DFT results

Calculations on cubic ZnGa3As4 in #215 with PBEsol, Reuss's bound at 300 K yield a PBEsol-calculated K_Reuss at 300 K of 65.5 GPa.
Calculations on trigonal CaZnAsI in #164 with rev-vdW-DF2 yield a mean atomic volume of 27.3 Å^3/atom.
With r2SCAN+rVV10, we obtain for rhombohedral Li6Al5H5 in #166 a mass density of 1.70 g cm⁻³, a ΔE vs. competing phases of 31 meV/atom, an atomisation energy per atom of 2.80 eV per atom and an electronic density of states at the Fermi level N(EF) of 0.10 per eV per atom.
Calculations on tetragonal NaCaPdH4 in #107 with r²SCAN yield a magnetic moment per atom of 0.00 μB per atom.
With r2SCAN+rVV10, we obtain for orthorhombic tungsten(VI) dichloride dioxide in #42 an electron density-of-states effective mass of 3.98 mₑ, a minimum directional electron effective mass of 0.88 mₑ, an electron effective mass in the heaviest direction of 5.92 mₑ, a vertical energy gap from the conduction band edge to the next band up of 0.03 eV, a hole DOS mass of 5.93 mₑ and a hole effective mass in the lightest direction of 1.10 mₑ.
In the lab, NaBr (Fm-3m) shows a formation enthalpy of -86 kcal/mol (298 K). Calculations on NaCl-type sodium bromide with r²SCAN yield an E_f of -1.81 eV per atom.
Calculations on orthorhombic Tl2NiSe2 in #55 with r2SCAN+rVV10, for the best-conducting or the mean polarisation yield a photon energy at which the interband ε2 reaches 1 for the best-conducting or the mean polarization of 0.63 eV.
With r²SCAN, we obtain for Be2BrF3 in C2 a mass density of 2.68 g cm⁻³, a ΔE vs. competing phases of 23 meV/atom and an atomisation energy per atom of 4.82 eV per atom.
With r2SCAN+rVV10, we obtain for CdAl2SiAs4 in I-42m a wavenumber of the lowest optical phonon at the Γ point of 70 1/cm and a highest Γ-point phonon frequency including LO–TO splitting of 411 1/cm.
With HSE, we obtain for 2H-YCuO2 in P63/mmc a theoretical direct band gap of 4.07 eV, a mass density of 5.00 g cm⁻³ and a ΔE vs. competing phases of -16 meV/atom.
Calculations on BaPbSi2O6 in Fm-3m with HSE yield a magnetic moment per atom of 0.00 μB per atom.
Calculations on Th2N2Se in P-3m1 with HSE yield a mean atomic volume of 20.1 Å^3/atom.
With r²SCAN, we obtain for rhombohedral BaSrNF in #160 a mass density of 5.15 g cm⁻³, a ΔE vs. competing phases of 5 meV/atom and an atomisation energy per atom of 4.39 eV per atom.
With HSE, we obtain for cubic Sr2YSbO6 in #225 a magnetic moment per atom of 0.00 μB per atom.
Calculations on trigonal PbB2O3F2 in #157 with r²SCAN yield a hydrostatic piezoelectric coefficient dh of 23.0 pC/N, a lowest eigenvalue of the piezoelectric strain tensor d_3jk (field along polar axis 3) of 3.7 pC/N, a maximum shear-mode piezoelectric charge coefficient of 18.6 pC/N and a maximum thickness-shear electromechanical coupling coefficient k² of 10.3 %.
With r2SCAN+rVV10, we obtain for demicheleite-(I) (bismuth sulfoiodide) a theoretical EP at the smallest direct gap of 1.24 eV and a theoretical absorption onset offset E_onset − Eg of 0.03 eV.